Computed values

When the (110) surface plane of cassiterite (tin dioxide) (10.1 Å film) is calculated with DFT-r2SCAN, the CBM depth below vacuum is 6.4 eV. When SnO2 (P42/mnm) is measured, the electron affinity is 5 eV.

When a sheet of 3R-WS2 (R3m) (2 layers) is calculated with r2SCAN+rVV10 (remark: doubtful), the CBM depth below vacuum is 3.9 eV.

We ran HSE06+D3(BJ) on the (001) B1 lithium fluoride surface (9.8 Å film) and found that its CBM depth below vacuum is 0.9 eV. Experiment gives LiF (Fm-3m) an electron affinity of 1 eV (nanostructure, 15 nm nanocrystalline film on Si(001), not epitaxial, (e).

When a Bi substitutional on Te (Bi_Te) (site 2 of 3) in a sheet of ordered Sb2Se1.5Te1.5 (8.33% Bi) is calculated with DFT-HSE06 (remark: doubtful), the CBM depth below vacuum is 5.0 eV.